First-principles data

[r²SCAN+rVV10 with HSE06 band edges] hexagonal Ti(0001) on fluorite ThO2(111) (remark: this method failed a lab check: a barrier's change between two metals on one substrate): electron barrier height = 1.47 eV, hole barrier height = 4.57 eV